* diamond cubic silicon, H_i-C_Si pair, charge 0, C3v symmetry, local vibrational mode: the 4th highest of 4: DFT-r2SCAN harmonic wavenumber 550 cm-1, harmonic wavenumber (D in place of the defect's H) 541 cm-1, harmonic wavenumber (¹³C in place of ¹²C at the defect's C) 541 cm-1
* amorphous SiO2 slab bearing 4.1 OH per square nanometer of surface, band of the Hf-Cl stretch of Cl bonded to Hf (mixed with the torsion of OH bonded to Si; one mode per cell) at the reacting site before the step O-H* + O-HfCl3* → (O)2HfCl2* + HCl (earlier: HfCl4 binds at O-H and loses Cl as HCl), cell area 1.5 nm²: rev-vdW-DF2 (remark: such values missed their lab check in r2SCAN+rVV10; one small patch, and a learned potential made the glass; less sure, as it couples to atoms that were held) harmonic wavenumber 383 cm-1
* β-Si3N4(0001) with 6.0 NH2/nm² and 6.0 NH/nm², band of the rock of CH3 bonded to Si (mixed with the antisymmetric Si-C stretch of CH3 bonded to Si; the 4th highest in wavenumber of 4 such; one mode per cell) at the reacting site after the step N-H* + SiMe3(NMe2) → N-SiMe2(NMe2)* + CH4, cell area 1.5 nm²: r2SCAN+rVV10 (remark: such values missed their lab check in r2SCAN+rVV10; the product may have lower forms) harmonic wavenumber 675 cm-1, harmonic wavenumber with D in place of H 542 cm-1
* Ge(100)-(2×1), with one H on each dimer atom, band of the skeletal bend at Mo bonded to Cl, Ge and two O (one mode per cell) at the reacting site after the step Ge-H* + MoO2Cl2 → Ge-MoO2Cl* + HCl, 1.3 nm² cell: r2SCAN+rVV10 (remark: the product may have lower forms) harmonic wavenumber 330 cm-1, harmonic wavenumber with D in place of H 330 cm-1